Simulation summary

Crystal & Symmetry & Theory & Result \\
\hline
orthorhombic potassium calcium zinc arsenide (K$_{2}$CaZnAs$_{2}$) & #72 & r2SCAN+rVV10 & field gradient Vzz (As) -12.4 ×10²¹ V/m²; field gradient's asymmetry (As) 0.41; quadrupole coupling size (As) 92.9 MHz; highest NQR line (As) 47.7 MHz \\
BaCuZnF7 & P21/c & r2SCAN shifted to the HSE06 gap & onset of direct absorption at 1 per μm 3.23 eV; theoretical onset above band gap 0.00 eV; onset of direct absorption at 10 per μm 3.44 eV; direct absorption at 589 nm 0.00 per μm; efficiency of an ideal solar cell 0.5 μm thick by direct absorption 2.6 % \\